First-principles data

crystal; space group; system; method; remark; density of electronic states g(E) within roughly 0.2 eV on either side of the Fermi level [states/eV per atom]; spin polarization near the Fermi level [%]
Bi₂I₂MnP₂; R-3m; -1.5% biaxial strain in the (0001) plane; DFT-LDA; doubtful; 0.382; -10.65